Calculated properties

amorphous Si₃₆O₇₅H₆ cell representing SiO₂ with one OH per six silicon atoms, reaction Si-OH + H2S → Si-SH + H2O of one molecule with one Si-OH bond, attack at Si in 4-fold O coordination, leaving O attached to 1 H and 1 Si with a bond angle of 125°, at one 1.61 Å bond selected for a low-energy TS; r2SCAN on r2SCAN+rVV10 geometries (remark: the same calculation in r2SCAN+rVV10 missed its lab check on reaction energies; the glass is a bond-switching model); E_products − E_reactants (free molecule and empty glass as reactants, byproduct removed to the gas phase): 0.98 eV
CuAu-I ordered GaInAs₂ [P4̄m2], Hg-on-Ga substitution (HgGa), In and Ga in alternate (001) planes (the real alloy is mostly random), charge -1, atom: As with 1 Ga at 2.42 Å, 2 In at 2.59 Å and 1 Hg at 2.63 Å, 2.6 Å from the defect; r2SCAN ΔSCF (remark: such values missed their lab check; one k-point can split like atoms by about 0.3 eV); As 3d XPS chemical shift relative to the defect-free host: -0.50 eV; As 3d BE shift due to initial-state effects, relative to the perfect lattice: -0.46 eV; final-state relaxation contribution to the As 3d BE shift from the perfect-lattice value: -0.04 eV
the gas-phase dissociative electron attachment e⁻ + MnCp(CO)(CNMe) → Mn(CO)(CNMe) + Cp⁻, CNMe: methyl isocyanide; B2GP-PLYP-D3(BJ)//ωB97X-D3(BJ) (remark: not checked against measurements; a ground state's spin is unsure; spin-contaminated); thermochemical threshold at 0 K: 1.70 eV
hydroxylated (1̄11) surface of monoclinic HfO₂ with 2.3 terminal OH/nm² and 2.3 bridging OH/nm², band of the bend of OH bonded to two Hf (the 3rd highest in wavenumber of 4 such; one mode per cell) at the reacting site after the step O-H* + RuCp2 → O-Ru(C5H5)* + CpH, simulation cell of 1.3 nm²; rev-vdW-DF2 (remark: such values missed their lab check in r2SCAN+rVV10; the product may have lower forms); vibrational frequency in the harmonic approximation: 802 cm^-1
amorphous multicomponent oxide with In, Ga and Zn cations in a mole ratio of 5:1:3, O atom (bonded to 2 In and 2 Zn; 3.28 Å from the defect) at an O vacancy (charge +2; the missing O was bonded to 2 In and 1 Ga; nearest metals In at 1.4 Å, In at 2.5 Å, Zn at 2.9 Å, Ga at 3.0 Å and Zn at 3.3 Å); r²SCAN (remark: not checked against measurements; a learned potential made the glass; includes a lasting rearrangement of the glass; without the cell's charged background, about 0.2 eV higher per unit of positive charge; with the core hole its sign may differ); initial-state O 1s core-level shift (CLS) from the mean O binding energy in the defect-free film: -0.06 eV; initial-state ΔBE(O 1s) vs. the same atom without the defect: -0.23 eV
cubic BN, Cu atom occupying a B lattice site, spin magnetic moments of 3 and 2 μB in charge states +1 and 0, respectively; r²SCAN (remark: such values missed their lab check); structural relaxation energy of the q = +1 state from the atomic positions of the q = 0 state: 0.35 eV; HR factor, q = +1, starting at the q = 0 geometry: 4.7; effective harmonic phonon energy of the q = +1 potential energy curve in the +1/0 configuration coordinate diagram: 53 meV; structural relaxation energy of the q = 0 state from the atomic positions of the q = +1 state: 0.36 eV; HR factor, q = 0, starting at the q = +1 geometry: 4.7; effective harmonic phonon energy of the q = 0 potential energy curve in the +1/0 configuration coordinate diagram: 55 meV
atomic H adsorbed on Si-terminated MnP-type RhSi(011) (axes b < a < c) precovered with 12.6 H per nm², A = 1.58 nm²; rev-vdW-DF2; q_ads (Bader): -0.08 e; change in work function due to adsorption: 0.00 eV; highest adsorbate normal-mode frequency (harmonic approximation): 1957 cm^-1
amorphous ternary oxide containing gallium and zinc in a mole ratio of 1 to 5, O atom (bonded to 2 Ga and 2 Zn; 3.00 Å from the defect) at an O vacancy (charge 0; the missing O was bonded to 1 Ga and 2 Zn; nearest metals Zn at 1.6 Å, Zn at 1.6 Å, Ga at 1.6 Å, Zn at 3.2 Å and Zn at 3.4 Å); r²SCAN (remark: not checked against measurements; a learned potential made the glass; with the core hole its sign may differ); initial-state O 1s core-level shift (CLS) from the mean O binding energy in the defect-free film: 0.90 eV; initial-state ΔBE(O 1s) vs. the same atom without the defect: -0.01 eV
amorphous ternary oxide containing gallium and zinc in a mole ratio of 2 to 1, 10 O atoms (those within 4 Å of the defect) at an O vacancy (charge 0; the missing O was bonded to 2 Ga and 1 Zn; nearest metals Ga at 1.5 Å, Ga at 1.6 Å, Zn at 1.6 Å, Zn at 3.7 Å and Ga at 3.8 Å); r²SCAN (remark: not checked against measurements; a learned potential made the glass); average O 1s XPS binding-energy shift (initial-state approximation, referenced to the same atoms without the defect): 0.02 eV
N on O's site near the interface of amorphous Al2O3 on β-Ga2O3(-201), 1.1 Å into the β-Ga2O3 from interface 1; r²SCAN (remark: one site in one model; shallow levels aren't counted); favored defect charge state with the Fermi level at EV of β-Ga₂O₃: 1 e; favoured charge state q at EF = E_CBM of β-Ga₂O₃: -1 e
CaF₂ [Fm3̄m], O-on-F substitution adjacent to an O-on-F substitution (OF–OF), lowest-energy configuration for each charge state; HSE06 (remark: the supercell may bias an open shell's anisotropy; not checked against measurements); lowest eigenvalue of the elastic dipole tensor in charge state +2, with the Fermi level at the VBM (positive for lattice expansion): 5.4 eV; intermediate principal value of the elastic dipole tensor (positive = expansive) for charge state +2, Fermi level at the VBM: 8.1 eV; largest eigenvalue of the defect force-dipole tensor at charge +2, with the Fermi level at the valence band edge (positive when the defect expands the lattice): 11.5 eV
the first transition state in the aqueous oxidation of the Ge-Si bond of Ge(OH)3-SiH3 (a cluster model of SiGe) by H2O2 with HF, 3 further explicit waters, etchant at 1 mol/L, its parts already together, multistep oxidation; at this point: Si-F forms and 2 H transfers; B3LYP-D4/C-PCM; Ge–Si(leaving group) distance: 2.393 Å; abs(ν_imag): 259 cm^-1